Computed values

## rhombohedral Ga$_{2}$PtCoO$_{6}$ [R$\bar{3}$m]
r²SCAN+U results
volumetric mass density: 7.55 g cm⁻³
energy relative to the most stable decomposition products: 64 meV per atom

## SrCoSb2S5 [P21]
r²SCAN results
volumetric mass density: 4.01 g cm⁻³
energy relative to the most stable decomposition products: 119 meV per atom
cohesive energy (E$_{coh}$): 3.67 eV per atom

## triclinic TaCa$_{2}$Te$_{4}$ [P$\bar{1}$]
r²SCAN results
volumetric mass density: 5.71 g cm⁻³
energy relative to the most stable decomposition products: 75 meV per atom
cohesive energy (E$_{coh}$): 4.24 eV per atom
density of states at the Fermi energy: 0.19 per eV per atom

## Hf2MoO7 [P-1]
r²SCAN+rVV10 results
volumetric mass density: 7.89 g cm⁻³
energy relative to the most stable decomposition products: 82 meV per atom
cohesive energy (E$_{coh}$): 7.01 eV per atom

## trigonal W$_{2}$InN$_{5}$ [P3]
r²SCAN results
volumetric mass density: 6.12 g cm⁻³
energy relative to the most stable decomposition products: 98 meV per atom
cohesive energy (E$_{coh}$): 5.56 eV per atom
density of states at the Fermi energy: 0.15 per eV per atom

## trigonal Ti$_{4}$InK$_{4}$SbTe$_{8}$ [P3m1]
GGA-PBEsol results
volumetric mass density: 5.00 g cm⁻³
density of states at the Fermi energy: 0.28 per eV per atom

## orthorhombic RhV$_{4}$ [Cmcm], spin-unpolarized
r²SCAN results
volumetric mass density: 7.72 g cm⁻³
cohesive energy (E$_{coh}$): 5.10 eV per atom
density of states at the Fermi energy: 0.441 per eV per atom

## FeO2 [C2/m]
r²SCAN results
volumetric mass density: 4.38 g cm⁻³
energy relative to the most stable decomposition products: 159 meV per atom
cohesive energy (E$_{coh}$): 4.71 eV per atom

## AuGeAs [Cc], no spin
r²SCAN+rVV10 results
volumetric mass density: 8.96 g cm⁻³
cohesive energy (E$_{coh}$): 3.76 eV per atom

## trigonal Mg$_{4}$BAsSe$_{4}$ [P3m1]
r²SCAN+rVV10 results
volumetric mass density: 4.40 g cm⁻³
energy relative to the most stable decomposition products: 94 meV per atom
cohesive energy (E$_{coh}$): 3.85 eV per atom
density of states at the Fermi energy: 0.02 per eV per atom

## triclinic In$_{6}$B [P$\bar{1}$]
r²SCAN results
volumetric mass density: 6.82 g cm⁻³
cohesive energy (E$_{coh}$): 2.89 eV per atom
density of states at the Fermi energy: 0.39 per eV per atom

## monoclinic NiBa$_{5}$O$_{2}$ [C2/m]
r²SCAN results
volumetric mass density: 3.59 g cm⁻³
energy relative to the most stable decomposition products: 21 meV per atom
cohesive energy (E$_{coh}$): 3.94 eV per atom
density of states at the Fermi energy: 0.23 per eV per atom